DFT results

Q: What does MS-PBEl give for Cs3SbF6 (R3) (remark: doubtful)?
A: The reciprocal of the direction-averaged inverse hole effective mass is 4.871 m_e.

Q: What does r2SCAN+D3(BJ)-ATM give for C28H12F4N4O2S2 (P-1) (at 2 GPa) (remark: doubtful)?
A: The reciprocal of the direction-averaged inverse hole effective mass is 1.117 m_e.

Q: What does HISS give for tetragonal HfO2 (remark: doubtful)?
A: The reciprocal of the direction-averaged inverse hole effective mass is 1.181 m_e.

Q: What does SOGGA11 give for FrRb2VTe4 (I-42m)?
A: The reciprocal of the direction-averaged inverse hole effective mass is 1.921 m_e.

Q: What does HSE06 give for Mg2LuBiO6 (R3) (remark: doubtful)?
A: The reciprocal of the direction-averaged inverse hole effective mass is 1.980 m_e.

Task: estimate the rVV10 result for CO2 (P42/mnm) (remark: doubtful: two programs disagree under rVV10).
Answer: reciprocal of the direction-averaged inverse hole effective mass 3.166 m_e

Q: What does r2SCAN+rVV10 give for Hf2SnSSe5 (P3m1) (-1% biaxial strain in the (0001) plane)?
A: The reciprocal of the direction-averaged inverse hole effective mass is 0.286 m_e.

Q: What does r2SCAN+D3(BJ) give for C2H9N4Te4P (Cc) (remark: doubtful: two programs disagree under rVV10)?
A: The reciprocal of the direction-averaged inverse hole effective mass is 0.967 m_e.

Task: estimate the r2SCAN result for Y4HfGe3O14 (R-3m).
Answer: reciprocal of the direction-averaged inverse hole effective mass 1.734 m_e

Task: estimate the PBEsol result for Mn2V2O7 (C2/c) (remark: doubtful).
Answer: reciprocal of the direction-averaged inverse hole effective mass 0.581 m_e

Q: What does r2SCAN give for Ge2TeS3 (C2) (remark: doubtful)?
A: The reciprocal of the direction-averaged inverse hole effective mass is 1.415 m_e.

Q: What does r2SCAN give for Na2TlBr3 (Immm)?
A: The reciprocal of the direction-averaged inverse hole effective mass is 0.723 m_e.

Task: estimate the HSE06 result for Li2KICl2 (I-42m) (remark: doubtful).
Answer: reciprocal of the direction-averaged inverse hole effective mass 2.244 m_e

Q: What does rVV10 give for IAtCl2 (P-1) (remark: doubtful: the gap is so narrow that the bands may be inverted)?
A: The reciprocal of the direction-averaged inverse hole effective mass is 0.594 m_e.

Task: estimate the r2SCAN+D3(BJ) result for CF4 phase II (at 0.5 GPa) (remark: doubtful: two programs disagree under rVV10).
Answer: reciprocal of the direction-averaged inverse hole effective mass 7.525 m_e

Task: estimate the r2SCAN result for InSc3N4 (R3m) ((0001)-plane biaxial strain: +3.6%, cell clamped out of plane).
Answer: reciprocal of the direction-averaged inverse hole effective mass 0.649 m_e, elastic strain energy 37.55 meV per atom and average of the two in-plane principal stresses (tension taken as positive) 10.75 GPa

Q: What does r2SCAN+D3(BJ) give for WMoAs2Br2 (P3m1)?
A: The reciprocal of the direction-averaged inverse hole effective mass is 4.400 m_e.

Task: estimate the HSE06 result for LuF3 (Pmmn) (remark: doubtful).
Answer: reciprocal of the direction-averaged inverse hole effective mass 1.713 m_e

Task: estimate the LDA result for CClN (Imm2).
Answer: reciprocal of the direction-averaged inverse hole effective mass 1.292 m_e

Q: What does PBEsol give for Cs3NaNb4O12 (Im-3m) (remark: doubtful)?
A: The reciprocal of the direction-averaged inverse hole effective mass is 1.096 m_e.

Q: What does PBEsol+D3 give for C6H6BrN (P21/m) (remark: doubtful)?
A: The reciprocal of the direction-averaged inverse hole effective mass is 5.138 m_e.

Q: What does PBEsol+SOC give for NaScSSe (R3m)?
A: The reciprocal of the direction-averaged inverse hole effective mass is 0.407 m_e.

Q: What does rev-vdW-DF2 give for C2H7N3O2 (P-1) (at 4 GPa)?
A: The reciprocal of the direction-averaged inverse hole effective mass is 2.743 m_e.

Task: estimate the mTASK result for Cs2InBiI6 (R3).
Answer: reciprocal of the direction-averaged inverse hole effective mass 0.083 m_e